First-principles data

## GaN(0001), with NH2 on three in four of the top Ga atoms and NH3 on the rest, after adsorbing 3.8 HF per nm², 1.05 nm² cell
HSE06//r²SCAN+rVV10 results
remark: the polar slab has an unscreened field
highest occupied level of the slab's upper half (relative to vacuum): -6.08 eV
lowest unoccupied level of the slab's upper half (relative to vacuum): -1.85 eV

## initially unpassivated silicon (111), 2×2 adatom model with rest atoms, after adsorbing 10.4 chlorine atoms per nm², 1.53 nm² surface cell
r²SCAN+rVV10 results
remark: a rebuilt layer, which a real surface needn't reach; this method missed its lab check on level shifts
highest occupied level of the slab's upper half (relative to vacuum): -6.07 eV
lowest unoccupied level of the slab's upper half (relative to vacuum): -4.88 eV

## 4H-SiC(000-1) with one H per top C atom, after an uptake of 2.0 H nm⁻², 0.98 nm² surface cell
HSE06//r²SCAN+rVV10 results
remark: a rebuilt layer, which a real surface needn't reach; on the hexagonally stacked one of this polytype's two terraces; r2SCAN+rVV10 missed its lab check on level shifts
highest occupied level of the slab's upper half (relative to vacuum): -4.70 eV
lowest unoccupied level of the slab's upper half (relative to vacuum): -1.21 eV

## hydroxylated, reconstructed SrO-terminated (001) surface of tetragonal SrTiO3, with OH bridging two Sr and lattice OH, after replacing 5.0 OH per nm² by Br, 1.21 nm² surface cell
r²SCAN+rVV10 results
remark: a rebuilt layer, which a real surface needn't reach
highest occupied level of the slab's upper half (relative to vacuum): -7.03 eV
lowest unoccupied level of the slab's upper half (relative to vacuum): -4.48 eV

## reconstructed, initially clean β-Si3N4(0001) slab with 3 Br substituted for each of 1.3 N atoms per nm², 1.50 nm² surface cell
HSE06//r²SCAN+rVV10 results
remark: a rebuilt layer, which a real surface needn't reach
highest occupied level of the slab's upper half (relative to vacuum): -7.33 eV
lowest unoccupied level of the slab's upper half (relative to vacuum): -3.12 eV

## rearranged F-bearing amorphous HfO2 surface in which 1.7 O atoms per nm² have each been replaced by 2 F, 1.20 nm² surface cell
HSE06//r²SCAN+rVV10 results
remark: a rebuilt layer, which a real surface needn't reach; one patch of a glass that a learned potential made
highest occupied level of the slab's upper half (relative to vacuum): -8.53 eV
lowest unoccupied level of the slab's upper half (relative to vacuum): -2.82 eV

## hydroxylated monoclinic ZrO2(001) with a bridging OH coverage of 7.5 per nm², in which 3.7 OH per nm² have been replaced by Br, 1.07 nm² surface cell
HSE06//r²SCAN+rVV10 results
highest occupied level of the slab's upper half (relative to vacuum): -7.75 eV
lowest unoccupied level of the slab's upper half (relative to vacuum): -3.27 eV

## OH-bearing a-Ta2O5 + 0.8 HCl(ads)/nm² in a rearranged geometry, 1.27 nm² surface cell
HSE06//r²SCAN+rVV10 results
remark: one patch of a glass that a learned potential made; the starting surface has a lower form
highest occupied level of the slab's upper half (relative to vacuum): -7.60 eV
lowest unoccupied level of the slab's upper half (relative to vacuum): -3.10 eV

## bixbyite Y2O3(111) with 0.5 O nm⁻² substituted by S, starting from the clean surface, 1.94 nm² surface cell
r²SCAN+rVV10 results
highest occupied level of the slab's upper half (relative to vacuum): -5.37 eV
lowest unoccupied level of the slab's upper half (relative to vacuum): -2.51 eV